Computed values

1. intermetallic La₂YScBi₄ (P2/m, #10): r2SCAN+rVV10 worst-axis ρ_0λ 110 ×10⁻¹⁶ Ω m²
2. Y₃Ga₅SiO₁₄ (P3, #143): r²SCAN electron occupation of the 3p subshell per silicon atom 0.9, DOS-weighted average of E − E_VBM over occupied Si 3p states -4.28 eV, electron occupation of the 2p subshell per oxygen atom 5.0, DOS-weighted average of E − E_VBM over occupied O 2p states -2.16 eV
3. magnesium vanadium oxide MgV₅O₁₀ (P1, #1): r2SCAN+U dE_g/dP -17.3 meV/GPa, calculated hydrostatic deformation potential of the gap (dE_g/dlnV) 2.62 eV, calculated direct-gap volume deformation potential a_V 2.07 eV, volume dependence of the magnetic moment, ∂ln m/∂ln V 0.30, bulk modulus under hydrostatic loading 152 GPa
4. intermetallic Ni₉Zn₂Ga (P4/mmm, #123): r²SCAN net spin moment 0.32 Bohr magnetons per atom
5. Ti3TaSn2 (Cmmm): r²SCAN avg. Bader vol. (Ti) 12.4 Å^3, avg. Bader vol. (Ta) 21.9 Å^3, avg. Bader vol. (Sn) 25.3 Å^3
6. RuInSn2 (Cmcm): r²SCAN average partial charge on ruthenium by Bader partitioning -0.82 e, average partial charge on indium by Bader partitioning 0.46 e, average partial charge on tin by Bader partitioning 0.18 e
7. potassium yttrium mercury fluoride KYHg₂F₈ (Pmmm, #47): r²SCAN average electron effective mass 0.57 m0
8. TlPbTeI (R3m, #160): r2SCAN+rVV10 m_e* (∥ ab) 0.36 m0, c-axis electron effective mass 0.84 m0